Calculated properties

DFT (PBE) predicts that FeNi (space group Pm-3m, no. 221) (remark: doubtful: it includes the strain energy of another functional's geometry) has a ΔH_mix from the Im-3m end members Fe and Ni of 32.69 meV/atom.